According to DFT-PBEsol, neutral P_{Fe} (next to 12 Fe and 2 P) in schreibersite (triiron phosphide) (cell size N_atoms = 32) has a density of electronic states g(E) within roughly 0.4 eV on either side of the Fermi level of 0.950 states/eV per atom, a spin polarization P close to the Fermi level of -21.86 %, a M_tot per cell of 37.61 μB and a largest atomic spin magnetic moment of 2.105 μB.
According to MACE-MPA-0 (machine-learned potential), CuC₂N₂S₂ (space group P-1) (remark: not the ground state; doubtful: it includes the strain energy of another functional's geometry) has a formation energy of 0.18 eV per atom.